- Ba2SH2 (space group P-3m1, No. 164): PET-OMAD-S (machine-learned potential) stiffness matrix element C44 18.59 GPa, VRH Poisson's ratio 0.290, longitudinal sound velocity v_l (polycrystalline) 3.790 km/s, polycrystalline transverse sound velocity 2.061 km/s, Debye temperature from elastic constants 234.5 K